Calculated properties

formula	system	functional	remark	result
α-cristobalite SiO2(101) with a single-silanol density of 4.9 nm⁻²	band of the C-C stretch of CH2 bonded to C and Si (mixed with the C-C stretch of CH3 bonded to C; rock of CH3 bonded to C; one mode per cell) at the reacting site after the step O-H* + Si(nPr)Cl3 → O-Si(nPr)Cl2* + HCl, supercell cross-section 1.6 nm²	GGA-PBEsol	not checked against measurements; the product may have lower forms; rough, from few k-points	in-plane IR intensity per cell (x + y) 2.5 km/mol
amorphous indium gallium zinc oxide with an atomic ratio of In:Ga:Zn = 1:1:2	12 O atoms (those within 4 Å of the defect) at an O vacancy holding one H (charge +1; as H on metal; the missing O was bonded to 2 Ga and 1 Zn; nearest metals Ga at 1.7 Å, Zn at 2.1 Å, Ga at 2.4 Å, Zn at 3.5 Å and Zn at 3.6 Å)	r²SCAN	not checked against measurements; a learned potential made the glass; without the cell's charged background, about 0.2 eV higher per unit of positive charge	initial-state contribution to the mean oxygen 1s binding-energy shift from the same atoms in the absence of the defect 0.23 eV
H interstitial in amorphous In-Ga-Sn-O (In:Ga:Sn = 4:1:1)	realization no. 4 of the 155-atom cell	r²SCAN	a learned potential made the glass; not checked against measurements	site-averaged energy over all O sites above the lowest-energy form found, q = +1 0.98 eV; root-mean-square deviation of the site energy from its mean over all O sites, q = +1 0.40 eV
baddeleyite-type HfO2	sulfur–sulfur complex (S(O)–S(O)), charge +1, spin 1/2, on the O site with 3 Hf at a mean 2.08 Å and the O site with 3 Hf at a mean 2.08 Å, about C1 symmetry, nucleus: S with 3 Hf at 2.42 to 2.60 Å, 1 S at 2.54 Å and 4 O at 2.60 to 2.78 Å, part of the defect and with the most spin	HSE	this charge is never the stable one; the isotropic part lacks core polarization	³³S hfcc a_iso 24.4 MHz; b(³³S) [A∥ = a + 2b] 54.0 MHz
P21/c HfO2 co-doped with 3.12% Al on the cation sublattice and 1.56% H on the anion sublattice	0 GPa, Hf31AlO63H quasirandom supercell, single configuration	HSE06 on r2SCAN+rVV10 geometries	not checked against measurements	highest occupied state relative to that of the ferroelectric Pca2_1 phase (anion alignment) 0.09 eV; conduction-band offset relative to the polar Pca21 phase (anion-aligned) -0.18 eV
bare α-Al2O3(1-102) slab	ordered monolayer of the carboxylic acid C5H10O2 (R-COOH → RCOO* + H*, R = butyl, H* on a surface anion)	rev-vdW-DF2	not checked against measurements; a small difference, which magnifies errors	differential reaction energy per molecule from 2.74 to 4.11 molecules/nm² (negative = favorable) -3.3 eV
H2O on Cp-precovered Mo(321) (2.4 Cp/nm²)	cell cross-section 1.67 nm^2	rev-vdW-DF2	the layer has a lower arrangement that the search missed	shortest O–Mo bond length between adsorbate and surface 2.42 Å; length of the longest O-H bond within the adsorbed species 1.00 Å
Al2O3-covered 4H-SiC(0001)	Al atom (bonded to 2 O at 1.77 to 1.94 Å, 1 C at 1.98 Å and 1 Al at 2.62 Å; 1.5 Å from the defect's centre; 1.2 Å into the amorphous Al2O3 from the interface at the C face (000-1) of 4H-SiC) at an O vacancy (charge 0; 1.8 Å into the amorphous Al2O3 from the interface at the C face (000-1) of 4H-SiC) in a stack	HSE06 ΔSCF	atoms' shifts narrowly missed their lab check; one small model of the interface; the frozen core made Al's shifts 12% off in test molecules	Al 2p BE shift (reference: mean peak position inside the amorphous Al2O3, defect absent) -1.36 eV
unterminated 4H-SiC(11-20) surface	surface C atom (bonded to 3 Si, and to P of the adsorbate; level with the adsorbate-free surface's top heavy atom) beside reacted PH3 (split into PH2 (on C) and H (on Si)), θ = 0.93 nm⁻²	r2SCAN ΔSCF on r2SCAN+rVV10 geometries	its lab check passed, but had no case like this; other products may be lower	binding energy Eb of the carbon 1s level with respect to the vacuum level of the surface without adsorbates (calibrated to one measured line) 289.14 eV; C 1s BE shift from the substrate signal 1.33 eV; C 1s initial-state shift vs. the substrate line 1.27 eV; C 1s final-state shift vs. the substrate line 0.06 eV
β-Si3N4(0001) with surface densities of 6.0 nm⁻² for NH2 and 6.0 nm⁻² for NH	band of the bend of NH bonded to Ru and Si (mixed with the bend of CH bonded to two C and Ru; the higher in wavenumber of 2 such; one mode per cell) at the reacting site after the step N-H* + Ru(EtCp)(dmpd) → N-Ru(EtCp)* + Hdmpd (dmpd = 2,4-dimethylpentadienyl), supercell cross-section 1.5 nm²	r2SCAN+rVV10	not checked against measurements; the product may have lower forms	infrared band strength per cell for out-of-plane polarisation 41 km/mol
gas-phase oxidative addition NbHCp2 + Si2H6 → NbH(SiH3)2Cp2	-	ωB97X-D3(BJ)	-	ΔS of reaction at 1 bar and 298 K -212.4 J/(mol K); ZPE correction to ΔH_rxn 17.0 kJ mol⁻¹
bare TiN(100)	ordered monolayer of the phosphonic acid C18H39O3P (R-PO(OH)2 → RPO3H* + ½ H2, R = octadecyl), 3.74 molecules per nm², 1 per cell	rev-vdW-DF2	not checked against measurements	reaction energy per molecule relative to the uncoated surface and gas-phase molecules (negative = favorable) -4.46 eV; area-normalised energy of reaction between the uncoated substrate and the vapour (negative when exothermic) -16.7 eV/nm²; Φ_bare 3.20 eV
Si-I	gold–iron complex (Au(Si)–Fe(i)), charge -1, spin 2, about Cs symmetry, nucleus: Si with 3 Si at 2.33 to 2.34 Å, 1 Au at 2.41 Å and 1 Fe at 2.88 Å, 2.88 Å from the atom with the most spin	HSE	the ground state is unsure	atomic spin population (Voronoi partitioning) 0.033 electrons; integrated s spin density inside the atomic PAW sphere 0.005 electrons; p-orbital spin population in the atom's PAW sphere 0.009 electrons; d-orbital spin population in the atom's PAW sphere 0.003 electrons
the gas-phase dissociation Sn(dmae)2 → Sn(dmae) + dmae	dmae: 2-dimethylaminoethoxo	B2GP-PLYP-D3(BJ)//ωB97X-D3(BJ)	not checked against measurements	ΔE_diss(0 K) 4.18 eV
the aqueous cleavage of the Si-N bond of Si(OSiH3)2(NH2)-NHSiH3 (a cluster model of silicon oxynitride) by HF with HCl	3 further explicit waters, etchant at 1 mol/L, its parts already together, associative path	LC-ωPBE-D3(BJ)/SMD//B3LYP-D4	this method missed its lab check	free energy of the pre-reaction complex with respect to the isolated reactants at 25 °C -18.5 kJ mol⁻¹; ΔG_TS1 referenced to the separate reactants (Si–F bond making and H transfer, T = 25 °C) -3.0 kJ mol⁻¹; Gibbs free energy of the first intermediate (adduct) relative to the separated reactants at 25 °C -37.0 kJ mol⁻¹; TS2 free energy referenced to the free reactants (H-transfer step, T = 25 °C) -38.9 kJ mol⁻¹; free energy of intermediate 2 (an adduct) with respect to the isolated reactants at 25 °C -52.5 kJ mol⁻¹; TS3 free energy referenced to the free reactants (Si-O bond making, 25 °C) -41.2 kJ mol⁻¹
C2H2 adsorbed on Al/Co-terminated CoAl(110) precovered with 7.7 Al(CH3) per nm²	0.91 nm² cell	RPBE//rev-vdW-DF2	the same calculation in rev-vdW-DF2 missed its lab check on clean surfaces	ΔE_ads (negative for stable adsorption) -0.60 eV; change in E_ads with respect to the pristine surface (positive = less strongly bound) 1.71 eV